First-principles data

With HSE06 on r²SCAN geometries, we obtain for an O atom (neighbours Zn at 2.04 Å (which has 4 O), In at 2.08 Å (5 O), Zn at 2.09 Å (4 O), In at 2.11 Å (5 O); 2.75 Å from the defect) at an O vacancy (charge 0; the missing O was bonded to 2 In and 1 Zn; nearest metals Zn at 1.7 Å, In at 1.8 Å, In at 2.2 Å, Zn at 2.7 Å and Zn at 3.1 Å) in amorphous InGaZnO4 (remark: such values missed their lab check; a learned potential made the glass) an electric quadrupole coupling constant C_Q of the O-17 nucleus of -2.37 MHz and an EFG asymmetry parameter η of 0.57.